Computed values

crystal  space group  case  method  remark  result
D019 WCo₃  -  +3% equibiaxial strain in (101̄0)  GGA-PBEsol  -  lowest optical phonon at the zone centre (negative if imaginary) 94.70 cm⁻¹
HfSnPtSe6  R3  at 4.5 GPa  r²SCAN+D3(BJ)  -  lowest optical phonon at the zone centre (negative if imaginary) 19.73 cm⁻¹
tetragonal Co₃InAl₂  P4/mmm  -  HSE06  -  lowest optical phonon at the zone centre (negative if imaginary) 119.8 cm⁻¹
D03 trimanganese silicide  -  -  r²SCAN  doubtful: the run may have ended in a false, metastable or unconverged electronic or spin state  lowest optical phonon at the zone centre (negative if imaginary) 280.1 cm⁻¹
Ti4WRu  P4/mmm  -  MACE-MPA-0 (machine-learned potential)  -  lowest optical phonon at the zone centre (negative if imaginary) 78.45 cm⁻¹
monoclinic Ti₃MoAl₄  C2/m  -  PET-OMAD-S (machine-learned potential)  -  lowest optical phonon at the zone centre (negative if imaginary) 117.7 cm⁻¹
CuNb2Sb3  P-4m2  +0.75% uniaxial strain along [001]  HSE06  -  lowest optical phonon at the zone centre (negative if imaginary) 93.31 cm⁻¹
trigonal Ca₃Cd₂Cu₂As₄  P3̄m1  -  r²SCAN  -  lowest optical phonon at the zone centre (negative if imaginary) 48.83 cm⁻¹
monoclinic ordered Mo₀.₂₅W₀.₇₅O₃  Pm  +1.6% equibiaxial strain in (001)  HSE06  -  lowest optical phonon at the zone centre (negative if imaginary) -211.2 cm⁻¹
NiPd2In3  P-3m1  -  r²SCAN  -  lowest optical phonon at the zone centre (negative if imaginary) 60.94 cm⁻¹
tetragonal NaBaSF  P4/nmm  +3.6% strain along the [001] axis, no transverse cell relaxation  GGA-PBEsol  -  lowest optical phonon at the zone centre (negative if imaginary) 59.83 cm⁻¹; mean electronic relative permittivity 3.785; long-wavelength refractive index (mean over directions) 1.945; birefringence (extraordinary less ordinary index) -0.078
LaBiO2S  I4mm  -  r²SCAN  -  lowest optical phonon at the zone centre (negative if imaginary) 77.33 cm⁻¹
monoclinic Co₂Fe₃  C2/m  +1.2% equibiaxial strain in (001)  GGA-PBEsol  -  lowest optical phonon at the zone centre (negative if imaginary) 151.0 cm⁻¹
tetragonal Hf₄NiCu  P4/mmm  -  GGA-PBEsol  -  lowest optical phonon at the zone centre (negative if imaginary) 54.17 cm⁻¹
tetragonal SrCaSb  I4/mmm  4 GPa  vdW-DF-C09  -  lowest optical phonon at the zone centre (negative if imaginary) 64.39 cm⁻¹
BaCuSi2P3  P21/m  -  MACE-MPA-0 (machine-learned potential)  -  lowest optical phonon at the zone centre (negative if imaginary) 43.63 cm⁻¹
tetragonal YInOSe₂  P4/nmm  -  HSE06  -  lowest optical phonon at the zone centre (negative if imaginary) 16.92 cm⁻¹
triclinic zinc orthovanadate  P1̄  10 GPa  r²SCAN  -  lowest optical phonon at the zone centre (negative if imaginary) -74.83 cm⁻¹
orthorhombic Y₂Ir₂Cu  Immm  -  PET-OMat-S (machine-learned potential)  -  lowest optical phonon at the zone centre (negative if imaginary) 90.45 cm⁻¹
trigonal BaMgAg₂V₂O₈  P3̄  +2.25% strain along the [11̄00] axis, no transverse cell relaxation  r²SCAN  -  lowest optical phonon at the zone centre (negative if imaginary) 42.04 cm⁻¹
cubic RhNiIn₂  Fm3̄m  -  PET-OMat-S (machine-learned potential)  -  lowest optical phonon at the zone centre (negative if imaginary) 98.53 cm⁻¹
Mg2Si  Fm-3m  +1.2% uniaxial strain along [001]  GGA-PBEsol  -  lowest optical phonon at the zone centre (negative if imaginary) 250.0 cm⁻¹
KRbMg3GeP4  P2  -  PET-MAD-S 1.6+D3(BJ) (machine-learned potential)  -  lowest optical phonon at the zone centre (negative if imaginary) 64.40 cm⁻¹
delta-WN  P-6m2  -  vdW-DF3-opt2  -  lowest optical phonon at the zone centre (negative if imaginary) 470.1 cm⁻¹